Calculated properties

AcB₆ (space group Pm3̄m) was studied in r²SCAN, where its density equals 6.53 g/cm³, its energy above competing phases equals -264 meV/atom, its cohesive energy equals 6.42 eV/atom and its states at Fermi level equals 0.10 per eV per atom.

Within r2SCAN's bands fitted to HSE06's (with spin-orbit coupling), Cu2Al2TeSe3 (space group C2) is found to have a band gap of the bands used, in HSE06 with spin-orbit coupling of 2.06 eV.

SrGeSe₂ (space group P2₁/c) (temperature: 300) was studied in r2SCAN+rVV10, where its lattice thermal conductivity along c at 300 K by the Boltzmann equation in r2SCAN equals 3.01 W/(m K).

TlSbO₃ (space group R3̄) was studied in full matrix elements in PBEsol, on HSE06's bands, where its hole mobility from full matrix elements equals 22 cm²/(V s).

Within r²SCAN, HgTh₂N₂ (space group I4/mmm) is found to have a net magnetic moment of 0.00 μB per atom.

Within phonons at Γ and the response to a field (r2SCAN+rVV10), silicon ditelluride (space group C2/c) is found to have a static permittivity, as AMSET was given it of 11.1 and a polar phonon's effective energy of 21 meV.

Within r²SCAN, HfCuAu (space group I4mm) (remark: the magnetic order is undecided) is found to have a largest atomic moment of 0.14 μB, a magnetisation of 0.07 T, a size of the spin polarisation at Fermi level of 22 % and a lead of parallel spins over the best other order of 1 meV per magnetic atom.

Ba₂AlGe₂ (space group Ibam) was studied in r²SCAN, where its formation energy equals -0.59 eV per atom.

Ag₅Au₃ (space group Cmmm) was studied in r²SCAN, where its volume equals 17.4 Å³ per atom.

Within r²SCAN, scandium tellurate (space group P2₁2₁2₁) is found to have a volume of 11.9 Å³ per atom.

Within r²SCAN, HgZnSeS (space group R3m) is found to have a density of 6.47 g/cm³, an energy above competing phases of 106 meV/atom and a cohesive energy of 2.36 eV/atom.

The (30-2) surface of Y2Mo3Si4 (space group P21/c) was studied in r²SCAN, where its work function equals 3.71 eV.

Within DD-r2SCANH with spin-orbit coupling, CuGeON (space group Pmc2₁) is found to have a calculated band gap of 2.77 eV.

Within HSE06, on the structure from r2SCAN+U, Mg₄Fe₃GaO₄(BO₃)₄ (space group Pm) is found to have an electronic permittivity of 3.50.

Within HSE, Bi₂In₂Se₅ (space group R3m) is found to have a calculated least direct gap of 0.77 eV and a calculated band gap with spin-orbit coupling of 0.16 eV.

Within r2SCAN+rVV10, the (112̄0) surface plane of Hg₅Te₄S (space group P3m1) is found to have a surface energy of 0.19 J/m².